Calculated properties

When a surface Ti atom (bonded to 8 Si, and to C of the adsorbate; 0.1 Å above the adsorbate-free surface's top heavy atom) beside intact adsorbed BMe3 on bare C54-TiSi2(001) (coverage 0.64 per nm²) is calculated with r²SCAN ΔSCF on r²SCAN+rVV10 geometries (remark: its lab check passed, but had no case like this; the thin slab distorts; the surface is metastable, as it has a lower form; a bond of the surface opens), the binding energy offset of the titanium 2p3/2 photoemission peak from the substrate's own peak is 0.78 eV, the Ti 2p3/2 initial-state shift vs. the substrate line is 1.22 eV and the final-state component of the Ti 2p3/2 CLS (referenced to the substrate line) is -0.44 eV.